DFT results

With r2SCAN, we obtain for Ba2Pt4Ge3Bi in P-4m2, No. 115 a Ba 5p orbital occupancy per atom of 6.0, a Ba 5p-band center vs. E_F (occupied states) of -13.38 eV, a Pt 5d orbital occupancy per atom of 9.1, a Pt 5d-band center vs. E_F (occupied states) of -3.37 eV, a Ge 4s orbital occupancy per atom of 1.6 and a Ge 4s-band center vs. E_F (occupied states) of -8.72 eV. With r2SCAN, we obtain for Chevrel-phase Mo6ErSe8 an Er 5d orbital occupancy per atom of 1.7, a Mo 4d orbital occupancy per atom of 5.2, a Mo 4d-band center vs. E_F (occupied states) of -2.47 eV, a Se 4p orbital occupancy per atom of 4.4 and a Se 4p-band center vs. E_F (occupied states) of -3.59 eV. Calculations on ordered MnNiGe0.25Si0.75 in Pm, No. 6 with r2SCAN yield a Ge 4p orbital occupancy per atom of 3.3, a Ge 4p-band center vs. E_F (occupied states) of -4.22 eV, a Si 3p orbital occupancy per atom of 3.3 and a Si 3p-band center vs. E_F (occupied states) of -4.35 eV. Calculations on GaPd4Ca2As3 in P-4m2, No. 115 with r2SCAN yield a Pd 4d orbital occupancy per atom of 9.3, a Pd 4d-band center vs. E_F (occupied states) of -3.51 eV, a Ga 4s orbital occupancy per atom of 1.3, a Ga 4s-band center vs. E_F (occupied states) of -6.44 eV, a Ga 4p orbital occupancy per atom of 2.2 and an As 4s orbital occupancy per atom of 1.7. With r2SCAN, we obtain for SnAg4Sb in P4mm, No. 99 a Sb 5s orbital occupancy per atom of 1.8, a Sb 5s-band center vs. E_F (occupied states) of -9.30 eV, a Sb 5p orbital occupancy per atom of 3.7 and a Sb 5p-band center vs. E_F (occupied states) of -3.03 eV. With r2SCAN, we obtain for InRh2NiC in P4/mmm, No. 123 an In 5p orbital occupancy per atom of 2.1, an In 5p-band center vs. E_F (occupied states) of -4.14 eV, a C 2p orbital occupancy per atom of 3.2 and a C 2p-band center vs. E_F (occupied states) of -6.04 eV. Calculations on PtPdGe4 in Pnc2, No. 30 with r2SCAN yield a Pd 4d orbital occupancy per atom of 9.2, a Pd 4d-band center vs. E_F (occupied states) of -4.04 eV, a Pt 5d orbital occupancy per atom of 8.9, a Pt 5d-band center vs. E_F (occupied states) of -4.19 eV, a Ge 4s orbital occupancy per atom of 1.5 and a Ge 4s-band center vs. E_F (occupied states) of -8.41 eV. Calculations on MnNiRuZn in P4mm with r2SCAN yield a Mn 3d orbital occupancy per atom of 5.6, a Mn 3d-band center vs. E_F (occupied states) of -2.83 eV, a Ni 3d orbital occupancy per atom of 8.9, a Ni 3d-band center vs. E_F (occupied states) of -2.14 eV, a Ru 4d orbital occupancy per atom of 7.6 and a Ru 4d-band center vs. E_F (occupied states) of -2.58 eV. Calculations on TiMgCsF6 in Imma, No. 74 with r²SCAN+U yield a Cs 5p orbital occupancy per atom of 6.0, a DOS-weighted average of E − E_VBM over occupied Cs 5p states of -8.53 eV, a Ti 3d orbital occupancy per atom of 1.9, a DOS-weighted average of E − E_VBM over occupied Ti 3d states of -3.63 eV, a F 2p orbital occupancy per atom of 5.7 and a DOS-weighted average of E − E_VBM over occupied F 2p states of -5.53 eV. Calculations on BaAu2SiTe4 in I-42m with r²SCAN+rVV10 yield a Ba 5p orbital occupancy per atom of 6.0, a Ba 5p-band center vs. E_F (occupied states) of -14.27 eV, an Au 5d orbital occupancy per atom of 9.8, an Au 5d-band center vs. E_F (occupied states) of -4.24 eV, a Si 3p orbital occupancy per atom of 2.5 and a Te 5s orbital occupancy per atom of 1.8. With r²SCAN+rVV10, we obtain for C12H13FO4 in P21, No. 4 a F 2p orbital occupancy per atom of 5.3 and a DOS-weighted average of E − E_VBM over occupied F 2p states of -5.53 eV. With r2SCAN, we obtain for Ag2Y6Ge in P-62m, No. 189 an Y 4d orbital occupancy per atom of 2.0, an Y 4d-band center vs. E_F (occupied states) of -1.38 eV, an Ag 4d orbital occupancy per atom of 9.7, an Ag 4d-band center vs. E_F (occupied states) of -5.00 eV, a Ge 4s orbital occupancy per atom of 1.3 and a Ge 4s-band center vs. E_F (occupied states) of -8.54 eV. Calculations on Ni2PtZn in I4/mmm with r2SCAN yield a Ni 3d orbital occupancy per atom of 8.9, a Ni 3d-band center vs. E_F (occupied states) of -1.88 eV, a Pt 5d orbital occupancy per atom of 9.2, a Pt 5d-band center vs. E_F (occupied states) of -3.85 eV, a Zn 3d orbital occupancy per atom of 10 and a Zn 3d-band center vs. E_F (occupied states) of -7.49 eV. With r²SCAN+rVV10, we obtain for TcPbO4Br in C2/m, No. 12 an O 2p orbital occupancy per atom of 4.6, a DOS-weighted average of E − E_VBM over occupied O 2p states of -3.35 eV, a Br 4p orbital occupancy per atom of 5.4 and a DOS-weighted average of E − E_VBM over occupied Br 4p states of -0.90 eV. With r2SCAN, we obtain for Pb3RaF8 in I4/mmm, No. 139 a Pb 6s orbital occupancy per atom of 1.9, a DOS-weighted average of E − E_VBM over occupied Pb 6s states of -4.36 eV, a Pb 6p orbital occupancy per atom of 0.7, a DOS-weighted average of E − E_VBM over occupied Pb 6p states of -3.05 eV, a F 2p orbital occupancy per atom of 5.7 and a DOS-weighted average of E − E_VBM over occupied F 2p states of -2.28 eV. Calculations on Ba3AgSb2O9 in P-3m1 with r2SCAN yield an Ag 4d orbital occupancy per atom of 9.4, an Ag 4d-band center vs. E_F (occupied states) of -3.24 eV, a Ba 5p orbital occupancy per atom of 5.9, a Ba 5p-band center vs. E_F (occupied states) of -11.29 eV, a Sb 5s orbital occupancy per atom of 0.7 and a Sb 5s-band center vs. E_F (occupied states) of -8.71 eV.